Computed values

1. CdY3N [Pm-3m]: HSE06 cell volume per atom 22.5 A^3/atom
2. As1 Ba1 F1 [Cmcm, #63], (001) in-plane biaxial strain of +1%: rev-vdW-DF2 (remark: doubtful) electronic DOS in a window of about ±0.2 eV centered on the Fermi energy 0.177 states/eV per atom
3. ZrSeH2 [R3m]: MACE-MPA-0 (machine-learned potential) (remark: without LO-TO splitting) highest phonon wavenumber at q = 0 (without LO–TO splitting) 1143 cm^-1
4. Ru2 Si1 [Fm-3m, #225]: HSEsol theoretical E_gap 0.00 eV
5. O3-CoO2: PBEsol+DMFT maximum dynamically screened moment of a d shell in the paramagnetic state 0.629 Bohr magnetons, largest instantaneous d-electron local moment 1.551 Bohr magnetons, quasiparticle mass renormalisation 1.842
6. LuCuGa [P63/mmc]: PBEsol (remark: without LO-TO splitting) highest phonon wavenumber at q = 0 (without LO–TO splitting) 229 cm^-1
7. Ba4 Br3 H4 I1 [I4mm, #107]: SCAN theoretical smallest valence-to-conduction band gap at the same k-point 3.470 eV
8. Ca1 Te4 Zn3 [P-4m2, #115]: DD-r2SCANH theoretical smallest valence-to-conduction band gap at the same k-point 2.551 eV
9. MgCN2 [R-3m]: N12-SX theoretical E_gap 5.27 eV
10. Cd3 Hg2 S4 Te1 [Imm2, #44], (100) in-plane biaxial strain of -3%: Stillinger-Weber (force field) cell volume per atom 25.6 A^3/atom
11. Ag2 Mn1 S3 Se1 Si1 [Cm, #8]: HSE06 mean distance d_avg of the 4 nearest atoms from the Mn site 2.502 Å
12. Mg1 S3 Se3 Zn5 [P3m1, #156], +2.4% biaxial strain parallel to (0001), zero out-of-plane strain: r2SCAN static dielectric constant ε0 9.2
13. Be1 Hg1 Te3 Zn1 [Imm2, #44]: HSE06 length of lattice vector a 4.282 Å, b-axis length 4.289 Å, c lattice constant 18.67 Å, mass density 6.372 g/cm^3, average nearest-neighbor distance 2.599 Å
14. O6 Sr3 Y2 [I4/mmm, #139], fixed Sr3Sc2O6 cell: HSE06 theoretical E_gap 4.43 eV
15. Al1 In1 Sc3 Zn1 [I4/mmm, #139]: r2SCAN+D3(BJ)+SOC ΔHf -0.50 eV per atom
16. S4 Se2 Sn2 Zr1 [P3m1, #156]: rVV10 (remark: without LO-TO splitting) highest phonon wavenumber at q = 0 (without LO–TO splitting) 321 cm^-1